Ga-Zn-O in the amorphous phase (Ga:Zn at. ratio 2:1), Zn atom (bonded to 5 O; 3.50 Å from the defect) at interstitial H (charge -1; as H on metal; nearest metals Ga at 1.7 Å, Zn at 1.8 Å, Ga at 2.2 Å, Zn at 3.0 Å and Ga at 3.1 Å) by HSE06 on r2SCAN geometries (remark: such values missed their lab check; a learned potential made the glass; usually not the lowest form at this charge) → ⁶⁷Zn quadrupole coupling constant (C_Q) 23.2 MHz
a-InGaZnO (In:Ga:Zn = 1:4:1), Zn atom (bonded to 5 O; 3.92 Å from the defect) at an O vacancy holding two H (charge 0; as two H on metals; the missing O was bonded to 3 Ga and 1 Zn; nearest metals Ga at 1.7 Å, Ga at 2.0 Å, Ga at 2.4 Å, Zn at 2.7 Å and Ga at 3.5 Å) by HSE06 on r2SCAN geometries (remark: such values missed their lab check; a learned potential made the glass; the sign means little, as η is near 1) → ⁶⁷Zn quadrupole coupling constant (C_Q) -16.9 MHz
a-InGaZnO (In:Ga:Zn = 2:1:2), Zn atom (bonded to 5 O; 3.93 Å from the defect) at interstitial H (charge -1; as H on metal; nearest metals Zn at 1.6 Å, In at 2.1 Å, In at 2.6 Å, In at 3.0 Å and In at 3.4 Å) by HSE06 on r2SCAN geometries (remark: such values missed their lab check; a learned potential made the glass; usually not the lowest form at this charge) → ⁶⁷Zn quadrupole coupling constant (C_Q) -25.7 MHz
amorphous In-Zn oxide (In:Zn = 1:2), Zn atom (bonded to 5 O; to 6 O without the defect; 2.29 Å from the defect) at an O vacancy with one H 2.9 Å away (charge -1; as H on metal; the missing O was bonded to 4 Zn; the metals nearest to the vacant site are Zn at 1.5 Å, Zn at 1.6 Å, Zn at 1.8 Å, Zn at 2.3 Å and Zn at 3.2 Å) by DFT (r2SCAN) (remark: such values missed their lab check; a learned potential made the glass; it may ionize in a larger cell; metals trap two of the electrons, and in HSE06 such forms are almost never as stable as charge +1) → ⁶⁷Zn quadrupole coupling constant (C_Q) -20.2 MHz, η (EFG) 0.73
a-InGaZnO4 model prepared by cooling at 3 K/ps, Zn atom (bonded to 4 O; 3.51 Å from the defect) at an O vacancy with one H 2.2 Å away (charge -1; as H on metal; the missing O was bonded to 2 Ga and 1 Zn; the metals nearest to the vacant site are Ga at 1.6 Å, Ga at 1.6 Å, Zn at 2.1 Å, Ga at 3.2 Å and Zn at 3.4 Å) by HSE06 on r2SCAN geometries (remark: such values missed their lab check; a learned potential made the glass; metals trap two of the electrons, and in HSE06 such forms are almost never as stable as charge +1) → ⁶⁷Zn quadrupole coupling constant (C_Q) -22.3 MHz
In-Zn-O in the amorphous phase (In:Zn at. ratio 1:1), Zn atom (neighbours O at 1.98, 1.99 and 2.01 Å; H at 1.61 Å; nearest metal Zn at 2.92 Å; 1.61 Å from the defect) at interstitial H (charge -1; as H on metal; nearest metals Zn at 1.6 Å, In at 2.0 Å, In at 2.7 Å, Zn at 2.7 Å and Zn at 2.8 Å) by HSE06 on r2SCAN geometries (remark: such values missed their lab check; a learned potential made the glass; usually not the lowest form at this charge; includes a lasting rearrangement of the glass) → ⁶⁷Zn quadrupole coupling constant (C_Q) -13.7 MHz, η (EFG) 0.69
In-Zn-O in the amorphous phase (In:Zn at. ratio 5:1), Zn atom (bonded to 5 O at 1.97 to 2.24 Å), melt-quench model no. 7, without defects by HSE06 on r2SCAN geometries (remark: such values missed their lab check; a learned potential made the glass) → ⁶⁷Zn quadrupole coupling constant (C_Q) -18.2 MHz
Ga-Zn-O in the amorphous phase (Ga:Zn at. ratio 1:5), Zn atom (bonded to 4 O at 1.94 to 2.03 Å), melt-quench model no. 4, without defects by HSE06 on r2SCAN geometries (remark: such values missed their lab check; a learned potential made the glass) → ⁶⁷Zn quadrupole coupling constant (C_Q) 18.5 MHz